Calculated properties

With r2SCAN+rVV10, we obtain for the ligand transfer F* + BCl3 → Cl* + BFCl2, which hands Cl to the added Hf atom (originally bonded to 6 F) on HfF4(100) with an extra HfF4 formula unit (1.52 nm² slab cell) a d(Cl–Hf) of the new bond in the product of 2.31 Å.
With r2SCAN+rVV10, we obtain for the ligand transfer F* + AlCl(CH3)2 → Cl* + AlF(CH3)2, which hands Cl to a top Hf atom (originally bonded to 5 F and 1 O) on amorphous HfO2 with 6.7×10¹⁴ F atoms/cm² (1.19 nm² slab cell) (remark: one patch of a glass that a learned potential made; the surface is metastable, as it has a lower form) a d(Cl–Hf) of the new bond in the product of 2.35 Å.